Relaxed structures from a DFT study of these cases:
- bulk wurtzite ZnO; stress-free
- bulk rutile IrO2; stress-free
- a shorted capacitor of wurtzite ZnO (0001) between O-ended IrO2(101) electrodes; 8 cation planes thick, rutile IrO2 strained to fit the film, abrupt single-domain model

They can include metastable forms, forms that only their symmetry keeps from distorting, and reference structures, such as a clean host or a free molecule. Many lattices were held, and may come from another functional. Learned potentials proposed many of the starting structures, and made any amorphous part.

A periodic stack of film and electrode (24 Ir, 112 O and 64 Zn atoms), relaxed in r2SCAN+rVV10 with its third lattice vector free:
200
Lattice="0 5.5898 0 -12.9091 0 0 -0.5545 -1.2876 31.3908" pbc="T T T"
Zn -4.665 2.588 0.04
Zn -9.93 5.335 0.01
Zn -7.914 2.553 0.134
Zn -6.647 5.356 0.137
Zn -11.159 2.679 0.173
Zn -3.419 5.504 0.162
O -5.08 0.795 0.453
O -9.489 3.554 0.453
O -0.061 0.069 1.775
O -1.59 2.871 1.784
O -9.821 0.071 1.976
O -4.745 2.883 1.997
O -3.146 -0.009 2.126
O -7.861 2.531 2.115
O -11.426 2.771 2.128
O -6.701 5.33 2.112
Zn -4.983 0.863 2.456
Zn -1.605 1.043 2.541
Zn -9.586 3.648 2.452
Zn -0.046 3.838 2.552
Zn -11.394 0.92 2.663
Zn -3.163 3.733 2.665
Zn -8.193 0.758 2.762
Zn -6.381 3.56 2.77
O -4.889 0.91 4.473
O -1.612 0.971 4.527
O -9.671 3.697 4.469
O -12.946 3.765 4.534
O -11.344 0.899 4.625
O -3.213 3.702 4.628
O -8.116 0.874 4.723
O -6.443 3.675 4.728
Zn -3.254 0.022 5.095
Zn -11.306 2.808 5.092
Zn -9.745 -0.079 5.213
Zn -12.973 0.004 5.23
Zn -6.446 -0.022 5.21
Zn -4.812 2.725 5.215
Zn -8.107 2.769 5.206
Zn -1.591 2.797 5.23
O -3.241 0.004 7.104
O -11.305 2.794 7.101
O -12.942 -0.006 7.195
O -9.716 -0.037 7.195
O -6.447 -0.019 7.2
O -8.094 2.776 7.196
O -4.835 2.762 7.197
O -1.612 2.786 7.197
Zn -11.315 0.944 7.75
Zn -8.083 0.899 7.756
Zn -4.838 0.905 7.809
Zn -1.655 0.918 7.794
Zn -12.894 3.713 7.776
Zn -9.705 3.692 7.803
Zn -6.465 3.697 7.771
Zn -3.238 3.743 7.753
O -11.305 0.931 9.738
O -8.067 0.92 9.749
O -3.236 3.732 9.741
O -4.837 0.921 9.79
O -1.632 0.92 9.775
O -12.906 3.717 9.755
O -9.687 3.708 9.784
O -6.458 3.714 9.769
Zn -9.687 0.001 10.338
Zn -1.626 2.8 10.341
Zn -12.911 -0.007 10.351
Zn -6.464 -0.011 10.372
Zn -3.236 -0.019 10.408
Zn -11.305 2.78 10.379
Zn -8.064 2.771 10.377
Zn -4.839 2.794 10.371
O -12.899 -0.006 12.336
O -9.667 0.012 12.322
O -1.624 2.808 12.323
O -6.458 0 12.363
O -3.233 -0.021 12.392
O -11.3 2.788 12.357
O -8.05 2.775 12.372
O -4.825 2.798 12.361
Zn -11.281 0.917 12.948
Zn -1.604 0.946 12.908
Zn -12.921 3.72 12.948
Zn -9.674 3.738 12.903
Zn -8.069 0.913 13.004
Zn -4.85 0.937 12.966
Zn -6.439 3.729 12.963
Zn -3.218 3.704 13.019
O -11.278 0.916 14.93
O -1.607 0.962 14.88
O -12.928 3.711 14.931
O -9.683 3.757 14.877
O -8.083 0.902 15.007
O -4.854 0.958 14.955
O -3.212 3.694 15.018
O -6.44 3.751 14.953
Zn -12.929 0.003 15.478
Zn -3.206 0.025 15.479
Zn -11.273 2.8 15.471
Zn -8.089 2.819 15.479
Zn -9.714 -0.035 15.626
Zn -6.433 0.009 15.604
Zn -4.867 2.803 15.611
Zn -1.58 2.758 15.635
O -12.948 0.034 17.433
O -3.182 0.043 17.425
O -11.251 2.828 17.43
O -8.114 2.838 17.427
O -6.397 0.051 17.624
O -4.903 2.847 17.632
O -9.768 -0.042 17.656
O -1.525 2.753 17.663
Zn -8.123 0.963 17.99
Zn -3.172 3.759 17.991
Zn -11.384 1.017 18.073
Zn -12.815 3.81 18.07
Zn -4.741 0.936 18.177
Zn -6.56 3.736 18.181
Zn -1.583 0.848 18.348
Zn -9.709 3.65 18.338
O -12.303 1.33 19.888
O -7.993 1.316 19.912
O -3.806 1.329 19.934
O -11.908 4.124 19.89
O -7.502 4.12 19.937
O -3.314 4.117 19.912
Ir -2.44 0.11 20.679
Ir -8.872 2.891 20.683
Ir -11.065 0.065 20.784
Ir -6.766 0.107 20.831
Ir -13.157 2.863 20.779
Ir -4.541 2.911 20.828
O -10.158 1.696 21.549
O -1.15 4.501 21.544
O -5.872 1.711 21.645
O -1.596 1.676 21.581
O -9.718 4.466 21.583
O -5.423 4.519 21.65
O -11.954 0.383 22.527
O -12.267 3.18 22.52
O -7.63 0.382 22.598
O -3.713 3.14 22.612
O -7.887 3.206 22.605
O -3.346 0.342 22.662
Ir -13.209 -0.879 23.36
Ir -8.873 -0.896 23.398
Ir -11.015 1.917 23.364
Ir -6.73 1.931 23.441
Ir -2.436 1.89 23.405
Ir -4.585 -0.87 23.453
O -9.768 0.695 24.243
O -1.141 0.701 24.241
O -10.15 3.486 24.238
O -1.567 3.497 24.231
O -5.478 0.677 24.313
O -5.836 3.468 24.306
O -12.334 -0.701 25.162
O -8.025 -0.683 25.201
O -3.74 -0.702 25.249
O -11.89 2.104 25.172
O -7.607 2.122 25.223
O -3.281 2.09 25.22
Ir -13.177 0.889 26.023
Ir -8.896 0.907 26.038
Ir -11.039 3.694 26.023
Ir -2.421 3.683 26.044
Ir -4.582 0.901 26.081
Ir -6.744 3.704 26.065
O -1.587 -0.295 26.84
O -1.102 2.494 26.839
O -10.189 -0.298 26.852
O -5.878 -0.298 26.911
O -9.76 2.497 26.886
O -5.446 2.506 26.888
O -12.306 1.088 27.829
O -7.998 1.122 27.817
O -11.92 3.899 27.824
O -7.657 3.924 27.829
O -3.704 1.104 27.876
O -3.301 3.881 27.854
Ir -10.997 -0.14 28.679
Ir -6.755 -0.126 28.705
Ir -2.398 -0.127 28.675
Ir -13.2 2.666 28.663
Ir -8.897 2.664 28.695
Ir -4.638 2.664 28.707
O -10.131 1.412 29.411
O -1.503 1.42 29.449
O -5.497 4.226 29.428
O -1.184 4.208 29.429
O -5.823 1.389 29.512
O -9.826 4.172 29.504
O -7.836 -0.098 30.341
O -7.835 2.698 30.348
O -12.563 2.739 30.543
O -11.772 -0.235 30.6
O -2.992 -0.092 30.574
O -3.884 2.557 30.634
Zn -13.405 -1.203 31.252
Zn -2.257 1.595 31.259
